compound; theory; total-energy change for the migration step [eV]; migration barrier height ΔEm [eV]
O hopping along O-Si⁴⁺-O in amorphous SiO2, model G (around 60: Si-O-Si 130° and 148°) at +3.0% strain; PET-MAD (a learned potential); -1.38; 1.58
Tl migration in the +1 charge state along the Si⁰-Si³⁺-O pathway at the Si(110)/SiO2 interface (model C, entry 9, Si-Si bond length 2.34 Å, Si-O-Si bond angle 134°); PET-MAD (a learned potential); 1.95; 1.95
Mg migration along the O–Sn–O pathway (Sn substituted for Si⁴⁺) at the Si(110)/SiO2 interface (model B, around site 23, Si–O–Si angles of 139° and 128°); r2SCAN (CP2K, relaxed); 2.31; 2.79
Si migration along NH–Si⁴⁺–O (NH substituting for O) at the Si(001)/SiO2 interface (model A, around site 28, Si–O–Si angles 148° and 148°); HSE06; -0.563; 0.724
C migration along the NH–Si⁴⁺–O path (NH replacing O) at the Si(001)/SiO2 interface under +6.0% strain (model A, around site 4, Si–O–Si angles of 126° and 162°); PET-MAD (a learned potential); 1.35; 2.51
Si hopping along Si⁰-C(for Si¹⁺)-CH2(for O) at a Si(110)/SiO2 interface, model A (entry 46: Si-Si 2.36 Å, Si-O-Si 146°) at +1.4% strain; r2SCAN (VASP, on a learned potential's structure); -1.32; 0.6
Si⁰ → Si²⁺ → O hop of B in Si(001)/SiO2 interface model B (entry 55, d_Si-Si = 2.36 Å, θ_Si-O-Si = 153°, strain ε = +6.0%); PET-MAD (a learned potential); -0.413; 0.0781
N migration along the NH–Si⁴⁺–NH path (each NH replacing O) at the Si(110)/SiO2 interface under -1.2% strain (model A, around site 19, Si–O–Si angles of 139° and 147°); r2SCAN (VASP, on a learned potential's structure, mesh: 2); -0.248; 2.37
P hopping along Si³⁺-O-Si³⁺ at a Si(111)/SiO2 interface, model A (across 36: Si-O-Si 152°); PET-MAD (a learned potential); -0.201; 0.986
Ge hopping along Si⁰-Si³⁺-O at a Si(001)/SiO2 interface, model A (entry 1: Si-Si 2.39 Å, Si-O-Si 118°) at +6.0% strain; PET-MAD (a learned potential); 1.72; 1.72
Be hop via O-Si⁴⁺-O (Si(001)/SiO2 interface, model B, around site 21, ∠Si-O-Si 150°/141°, strain ε = +5.0%); PET-MAD (a learned potential); -1.10; 0.588
O hopping along Pb(for Si⁰)-Si³⁺-CH2(for O) at a Si(111)/SiO2 interface, model A (entry 45: Si-Si 2.36 Å, Si-O-Si 141°); PET-MAD (a learned potential); 1.05; 3.63
S hopping along Si³⁺-O-Si⁴⁺ at a Si(110)/SiO2 interface, model C (across 12: Si-O-Si 136°) at -0.1% strain; r2SCAN (VASP, relaxed); -0.137; 0.862
Si hopping along O-Si⁴⁺-O in amorphous SiO2, model A (around 79: Si-O-Si 137° and 138°) at -3.0% strain; r2SCAN (VASP, on a learned potential's structure); -0.891; 0.458
B hopping along Ge(for Si²⁺)-N(for O)-C(for Si⁴⁺) at a Si(001)/SiO2 interface, model A (across 21: Si-O-Si 148°); PET-MAD (a learned potential); -0.505; 0.851
Si³⁺–Ge–O jump of C (Ge on one Si³⁺ site, entry 6, 2.32 Å Si–Si bond, 155° Si–O–Si angle) in -1.0%-strained a-SiO2 with one VO; PET-MAD (a learned potential); 0.743; 1.46
P migration path Ge(on Si3+)-CH2(on O)-Si4+ (SiO2/Si(110) interface, model A, across #19, Si-O-Si 143 deg, strain ε = +4.4%); PET-MAD (a learned potential); 0.340; 0.944
carbon diffusing via Si⁰–Si³⁺–O at the SiO2/Si(110) interface strained by -7.5% (model A, entry 62: d(Si–Si) = 2.34 Å, ∠Si–O–Si = 150°); PET-MAD (a learned potential); 3.11; 3.29
Ga hopping along Si⁰-Si³⁺-O at a Si(110)/SiO2 interface, model A (entry 1: Si-Si 2.33 Å, Si-O-Si 125°) at -1.2% strain with charge +1; r2SCAN (VASP, relaxed, test path: True); 0.579; 1.82
Te hopping along Si⁴⁺-N(for O)-Si⁴⁺ in amorphous SiO2, model B (across 1: Si-O-Si 114°); PET-MAD (a learned potential); 0.0409; 0.701
Ge diffusion via CH2–Si⁴⁺–CH2 (CH2 on O sites) around site 6 in Si(110)/SiO2 interface model D (∠Si–O–Si = 127° and 123°); r2SCAN (CP2K, on a learned potential's structure); -0.987; 0.494
lithium diffusion via Si⁰–Si²⁺–O at the +6.0% strained Si(001)/SiO2 interface (model A, entry 20, d(Si–Si) = 2.36 Å, ∠Si–O–Si = 139°) for charge q = +1; PET-MAD (a learned potential); -0.757; 0.123
boron migrating by the Si²⁺–Si²⁺–CH2 pathway (O replaced by CH2) in model A of the -1.2%-strained Si(110)–SiO2 interface (entry 42, 2.34 Å Si–Si bond, 145° Si–O–Si angle); r2SCAN (VASP, on a learned potential's structure, mesh: 2); -0.0795; 0.187
Al hopping along Si¹⁺-Si³⁺-O at a rough Si(001)/SiO2 interface (entry 5: Si-Si 2.34 Å, Si-O-Si 128°) with charge +2; PET-MAD (a learned potential); -1.47; 0.0786